Calculated properties

Mn2N (manganese nitride) (space group P-31m), uud state
functional: DFT (PBEsol)
magnetic moment: 0.4 μ_B/atom

NbMoIr2Co4 (space group Cmmm)
functional: r2SCAN meta-GGA
magnetic moment: 0.3 μ_B/atom

Ti3VCo4 (space group P4/mmm)
functional: optPBE-vdW
magnetic moment: 0.6 μ_B/atom

Y2CoPt (space group P4/mmm), on the lattice of Y2CoNi
functional: DFT-LDA
magnetic moment: 0.0 μ_B/atom

Cr-Mo-Au compound Cr2MoAu12 (space group I4/m)
functional: MVS
magnetic moment: 0.7 μ_B/atom

C6H14Cl4CoP2 (space group P2_1/c)
functional: B1WC
magnetic moment: 0.1 μ_B/atom

Fe4STe3 (space group P4mm), biaxial ε_∥ = +3%, (001) plane
functional: DFT-LDA
magnetic moment: 0.6 μ_B/atom

Eu-Cu-Al compound EuCu2Al (space group R-3m)
functional: r2SCAN meta-GGA
magnetic moment: 1.8 μ_B/atom

Cr2TaZrC4 (chromium tantalum zirconium carbide) (space group P2/m), same cell size and shape as Cr2TaNbC4
functional: r²SCAN+rVV10
magnetic moment: 0.5 μ_B/atom

Rh-Co-Pt-Al compound Rh2CoPtAl4 (space group R-3m)
functional: HSE06 hybrid DFT
magnetic moment: 0.2 μ_B/atom

Cr-Cu-Pd compound CrCuPd6 (space group P4/mmm)
functional: r2SCAN meta-GGA
remark: not the ground state
magnetic moment: 0.4 μ_B/atom

BaVAs2O8 (space group C2/m)
functional: r2SCAN meta-GGA
magnetic moment: 0.1 μ_B/atom